{"compound": "BaMg6Ga2", "space_group": "P4/mmm", "method": "r2SCAN", "wavelength (dip in reflectance) [nm]": 620, "reflectance (dip in reflectance) [%]": 68}
{"compound": "Y-Pd-Al compound Y4Pd3Al16", "space_group": "P4/mmm", "method": "r2SCAN", "energy of formation [eV/atom]": -0.60}
{"compound": "C24H22Na2O12P4", "space_group": "P-1", "method": "HSE06", "calculated band gap [eV]": 3.78}
{"compound": "scandium palladium bismuth antimonide (Sc2Pd2BiSb)", "space_group": "Pm", "method": "r2SCAN shifted to the HSE06 gap", "calculated onset above band gap [eV]": 0.70, "onset of direct absorption at 10 per μm [eV]": 1.18, "direct absorption at 589 nm [per μm]": 38, "efficiency of an ideal solar cell 0.5 μm thick by direct absorption [%]": 6.1}
{"compound": "iron platinum germanide (Fe2PtGe)", "space_group": "P4/mmm", "method": "r2SCAN", "colour CIELAB (L*)": 75, "colour CIELAB (a*)": 3, "colour CIELAB (b*)": 2, "colour CIELAB (C*)": 4}
{"compound": "Fe3In2S2", "space_group": "R-3m", "method": "r2SCAN", "mean interband ε2 from 800 to 2500 nm": 27}
{"compound": "Ca-Pt-Zn compound Ca2Pt2Zn", "space_group": "Immm", "method": "r2SCAN", "shear modulus [GPa]": 37.4, "Young's modulus [GPa]": 98.2, "Poisson ratio": 0.31, "density [g/cm³]": 8.53, "hydrostatic bulk modulus [GPa]": 84.9, "universal anisotropy index": 0.44}
{"compound": "copper nickel selenide (CuNiSe2)", "space_group": "Pc", "method": "r2SCAN", "calculated band gap [eV]": 0.00}
{"compound": "potassium thallium chloride (K3TlCl6)", "space_group": "P21/c", "method": "HSE06", "calculated band gap [eV]": 3.95}
{"compound": "La-Pt-In compound La4Pt2In", "space_group": "Pbam", "method": "r2SCAN", "nearest neighbours (La–Pt) [Å]": 2.90, "nearest neighbours (La–In) [Å]": 3.25}
{"compound": "strontium actinium iron oxide (Sr3AcFe2O8)", "space_group": "Amm2", "method": "r2SCAN+U", "hole mass (along b) [m_e]": 0.77, "hole mass (along a) [m_e]": 0.95, "hole mass (along c) [m_e]": 2.9}
{"compound": "Rh-Pd-Bi compound RhPdBi4", "space_group": "P4/mmm", "method": "r2SCAN+rVV10", "volume [Å³/atom]": 25.2}
{"compound": "La-Cu-Ga compound La3Cu2Ga9", "space_group": "Immm", "method": "r2SCAN", "interband ε2 (3 eV)": 16, "interband ε2 (5 eV)": 8.6}
{"compound": "bismuth selenide (Bi2Se3)", "space_group": "C2/m", "method": "r2SCAN+rVV10", "remark": "elastically unstable", "elastic constant (C46) [GPa]": 12.9}
{"compound": "filled skutterudite InCo4Sb12", "method": "r2SCAN", "elastic constant (C11) [GPa]": 193, "elastic constant (C12) [GPa]": 39.3, "elastic constant (C44) [GPa]": 47.9}
{"compound": "Sc-Hf-Ir-Pt compound ScHfIrPt", "space_group": "F-43m", "method": "r2SCAN", "energy of formation [eV/atom]": -1.09}
{"compound": "A15 V3Si", "space_group": "Pm-3n", "method": "r2SCAN", "states at the Fermi level per eV per atom of its element (V 3d)": 1.41, "states at the Fermi level per eV per atom of its element (Si 3p)": 0.19}
{"compound": "rubidium calcium protactinium oxide (Rb3Ca2PaO6)", "space_group": "C2/m", "method": "r2SCAN", "nearest neighbours (Pa–O) [Å]": 2.21, "nearest neighbours (Ca–O) [Å]": 2.41, "nearest neighbours (Rb–O) [Å]": 2.87}
{"compound": "Hf-Rh-Zn compound HfRh6Zn5", "space_group": "Cmmm", "method": "r2SCAN", "resistivity times mean free path along worst axis [×10⁻¹⁶ Ω m²]": 15.8}
{"compound": "Co-Ni-Ga compound Co2NiGa2", "space_group": "Cmcm", "method": "r2SCAN", "elastic constant (C44) [GPa]": 44.1, "elastic constant (C55) [GPa]": 132, "elastic constant (C66) [GPa]": 114}
{"compound": "Cs3BiP2O8", "space_group": "P-3m1", "method": "r2SCAN shifted to the HSE06 gap + spin-orbit coupling", "refractive index at 589 nm (across c)": 1.79, "refractive index at 589 nm (along c)": 1.78}
{"compound": "Ti-Cr-Co compound Ti4CrCo3", "space_group": "P4/mmm", "method": "r2SCAN", "log moment slope with log volume": 2.08, "hydrostatic bulk modulus [GPa]": 152}
{"compound": "Ta-V-Mo compound TaVMo14", "space_group": "Cmmm", "method": "r2SCAN", "states at the Fermi level per eV per atom of its element (Ta 5d)": 0.27, "states at the Fermi level per eV per atom of its element (V 3d)": 0.55, "states at the Fermi level per eV per atom of its element (Mo 4d)": 0.42}
{"compound": "Mn-Pt compound MnPt3", "space_group": "I4/mmm", "method": "r2SCAN", "energy of formation [eV/atom]": -0.49}
{"compound": "Cs2PtI2Br4", "space_group": "I4/mmm", "method": "HSE06", "calculated band gap [eV]": 1.44}
{"compound": "sodium thallium protactinium selenide (Na3TlPa2Se6)", "space_group": "C2/m", "method": "r2SCAN+rVV10 shifted to the HSE06 gap", "calculated onset above band gap [eV]": 0.47, "onset of direct absorption at 10 per μm [eV]": 3.52, "direct absorption at 589 nm [per μm]": 1.8, "efficiency of an ideal solar cell 0.5 μm thick by direct absorption [%]": 14.9}
{"compound": "calcium gold indium silicide (CaAu7In2Si2)", "space_group": "C2/m", "method": "r2SCAN", "unscreened plasma energy of free electrons [eV]": 4.63, "least unscreened plasma energy over polarisations [eV]": 4.08, "lowest plasmon [eV]": 10.57, "plasmonic quality −ε1/ε2 at 633 nm": 0.57, "sunlight absorbed by an opaque piece [%]": 35, "daylight through a 10 nm film [%]": 26}
{"compound": "rubidium thallium calcium chloride (RbTlCaCl6)", "space_group": "P312", "method": "r2SCAN+rVV10 shifted to the HSE06 gap", "refractive index at long wavelengths": 1.72, "electronic permittivity": 2.94, "refractive index at 589 nm": 1.76, "birefringence at long wavelengths": 0.017, "birefringence at 589 nm": 0.021, "Abbe number": 22}
{"compound": "Ba-In-Al compound Ba3In3Al2", "space_group": "Cmcm", "method": "r2SCAN", "interband ε2 (0.5 eV)": 27, "interband ε2 (0.75 eV)": 21, "interband ε2 (1 eV)": 23, "interband ε2 (1.25 eV)": 23, "interband ε2 (1.5 eV)": 23, "interband ε2 (2 eV)": 23}
{"compound": "AgH2F3", "space_group": "C2/c", "method": "r2SCAN", "electron density of states mass [m_e]": 0.56, "effective density of conduction states at 300 K [per cm³]": 1e+19, "distance to the next conduction band [eV]": 3.91, "hole mass [m_e]": 8.4, "hole density of states mass [m_e]": 16, "effective density of valence states at 300 K [per cm³]": 1.5e+21}
{"compound": "V-W-Rh compound VWRh2", "space_group": "P4/mmm", "method": "r2SCAN", "plasma frequency [eV]": 7.17, "rms Fermi velocity [×10⁵ m/s]": 5.91, "resistivity times mean free path [×10⁻¹⁶ Ω m²]": 6.08, "lowest plasma frequency [eV]": 7.14, "highest plasma frequency [eV]": 7.23, "resistivity times mean free path along best axis [×10⁻¹⁶ Ω m²]": 5.86}
{"compound": "BaPtAs2O8", "space_group": "C2/m", "method": "r2SCAN shifted to the HSE06 gap", "refractive index at 589 nm (at 16° from a)": 1.94, "refractive index at 589 nm (along b)": 1.95, "refractive index at 589 nm (at 11° from c)": 2.01}